1. gas-phase conversion of IrClF5 to IrCl2F4 via protonolysis by HCl with release of HF: ωB97M-V on a saddle from the learned potential OrbMol-v2 (remark: not checked against measurements; DFT didn't confirm this saddle; strong spin-orbit coupling is left out) transition-state electronic energy relative to the separated reactants (quartet path, step 1 of 2) 6.1 kJ/mol
2. SiO$_2$/Al$_{0.25}$Ga$_{0.75}$N (polar faces), N atom (bonded to 1 Al at 1.90 Å and 3 Ga at 1.95 to 1.97 Å; 3.9 Å from the defect's centre; 5.9 Å into the Al0.25Ga0.75N from the interface at the N face (000-1) of Al0.25Ga0.75N) at interstitial H (charge -1; 4.5 Å into the Al0.25Ga0.75N from the interface at the N face (000-1) of Al0.25Ga0.75N) in a stack: PBEsol ΔSCF on HSE06 geometries (remark: atoms' shifts narrowly missed their lab check; one small model of the interface) N 1s BE shift vs. the same atom without the defect -0.28 eV, ΔE$_B$^initial(N 1s) vs. the same atom without the defect -0.29 eV, final-state contribution to the N 1s core-level shift relative to the same atom without the defect 0.01 eV
3. iridium silicide IrSi (space group #62), V_Si–I complex, I coordinated by 6 Ir and 4 Si: r²SCAN (remark: rough, from a coarse k-mesh) relaxation volume 12.0 Å³
4. niobium boride NbB$_2$ (space group #191): r²SCAN length of lattice vector a 3.101 angstrom, lattice parameter c 3.322 angstrom [experimental value: a = 3.1, c = 3.31 Å (C32)]
5. TS1, in water, for the OH⁻ anion, accompanied by N(CH$_3$)$_4$⁺, cleaving the Si-Ge bond of Si(OH)$_3$-GeH$_3$ (SiGe cluster model), 3 further explicit waters, etchant at 1 mol/L, its parts already together, associative path; at this point: Si-O forms: B3LYP-D4/C-PCM Si–Ge distance to the leaving group 2.385 angstrom, imaginary-mode frequency ν$_i$ (magnitude) 143 cm⁻¹, Si-O distance (forming bond) 2.443 angstrom, angle between the forming bond and the leaving-group bond 78 deg
6. bare Rh(111), Si atom (bonded to 3 Rh of the surface) of intact adsorbed SiH2, coverage 1.01 per nm²: RPBE ΔSCF on r2SCAN+rVV10 geometries (remark: its lab check passed, but had no case like this; partly dissociated, with a bond stretched by over 18%; at best metastable, as a reacted form is lower) BE(Si 2p3/2) relative to the Fermi edge with single-line experimental calibration 99.08 eV
7. CH$_3$CNCH* → CH$_2$CNCH* + H* on Co/Si-terminated CoSi$_2$(110): harmonic transition-state theory on optB88-vdW//rev-vdW-DF2 (remark: the same calculation in rev-vdW-DF2 missed its lab check on barriers) log10(k$_f$/s⁻¹) at 200 °C 6.1, log10(k$_f$/s⁻¹) at 300 °C 7.3, log10(k$_f$/s⁻¹) at 400 °C 8.1, lg(k$_{rev}$/s⁻¹) at 300 °C, site-normalised, unit coverages 9.4
8. the gas-phase dissociative electron attachment e⁻ + Zr(SiMe3)(OMe)3 → Zr(OMe)3⁻ + SiMe3: r2SCAN-D4//ωB97X-D3(BJ) (remark: not checked against measurements) minimum energy thermochemically required for the reaction at 0 K 2.15 eV
9. amorphous In-Zn-O with In:Zn = 2:1, Zn atom (neighbours O at 1.94, 1.96, 2.00 and 2.03 Å; nearest metal Zn at 2.74 Å), defect-free, melt-quenched sample 8: HSE06 ΔSCF on r2SCAN geometries (remark: not checked against measurements; a learned potential made the glass) core-electron binding energy shift ΔCEBE of Zn 2p from the Zn mean in the defect-free film -0.50 eV
10. adsorbate-free wurtzite-structure ZnO(10-10), ordered monolayer of the phosphonic acid C6H6F9O3P (R-PO(OH)2 → RPO3H* + H*, R = 1H,1H,2H,2H-perfluorohexyl, H* on a surface anion), packing density 2.39 molecules/nm², 2 per supercell: optB88-vdW on rev-vdW-DF2 geometries (remark: not checked against measurements) grafting energy per molecule from the vapour onto the ungrafted surface (favourable when negative) -4.07 eV
11. transition state of the gas-phase oxidative addition Ir(hfac)(CO)2 + N2H4 → Ir(hfac)(NH2)2(CO)2, singlet path; hfac: hexafluoroacetylacetonate: ωB97X-D3(BJ) (remark: spin-contaminated) absolute frequency of the imaginary mode 707 cm⁻¹, total Hirshfeld charge of the reactant 1 fragment -0.13 e, absolute net spin density on the first-reactant fragment 0.38
12. interstitial F at the coincidence interface of B20 CoSi(001) with TiN(001), one solute atom per 0.77 nm², matched at 4:9 surface cells, rotated by 0°, TiN strained by -2.4% and -2.4%: r²SCAN (remark: this method missed its lab check; an idealized interface, with no sites tried inside the TiN; r2SCAN probably overstates its magnetism; may not be fully relaxed; the host has moments that may be an artifact; the interface was relaxed in a higher electronic state) solute-induced change in the work of separation per solute atom in the Rice-Wang model, solute on the CoSi side after fracture (negative = embrittling) -1.83 eV, solute-induced change in the work of separation per unit area, with the solute left on the CoSi fracture surface -0.38 J m-2